Simulation summary

r2SCAN+rVV10 gives a neutral Sn atom on Si's site in clean Si(001)-2×1, calculated in a cell of four dimers (1.18 nm² cell) a mean length of the Sn atom's bonds to the host (in the top atomic layer) of 2.68 Å, a mean length of the Sn atom's bonds to the host (in the second atomic layer) of 2.59 Å, a mean length of the Sn atom's bonds to the host (in the third atomic layer (between the dimer rows)) of 2.56 Å, a mean length of the Sn atom's bonds to the host (in the third atomic layer (under a dimer row)) of 2.75 Å, a mean length of the Sn atom's bonds to the host (in the fourth atomic layer (between the dimer rows)) of 2.55 Å and a mean length of the Sn atom's bonds to the host (in the fourth atomic layer (under a dimer row)) of 2.53 Å.